Calculated properties

compound; case; functional; remark; change in the cell's dipole moment on adsorption (positive if its positive end points outward) [e Å]; zero-point correction to the adsorption energy [eV]; harmonic entropy of adsorption (250 °C, 1 bar) [J/(mol K)]
amorphous Si3N4 with 4.3 NH2 and 4.3 NH per nm²; SiHCl3 adsorbed, 1.16 nm² cell; r2SCAN+rVV10; "includes a surface proton's move; one patch of a glass that a learned potential made; the slab has a lower form"; -0.96; 0.08; -189
a-Al2O3 with a surface OH coverage of 7.2 per nm²; GaCl3 adsorbed, 1.11 nm² surface unit cell; r2SCAN+rVV10; "includes a surface proton's move; one patch of a glass that a learned potential made; the slab has a lower form"; -0.55; 0.08; -176
a-SiO2 with a surface OH coverage of 4.1 per nm²; "H2O adsorbed on a full inhibitor layer of benzotriazole (bound by benzotriazole + OH* → C6H4N3* + H2O; 2.1 per nm²), 1.45 nm² surface unit cell"; r2SCAN+rVV10; "one patch of a glass that a learned potential made; the slab has a lower form"; 0.03; 0.12; -156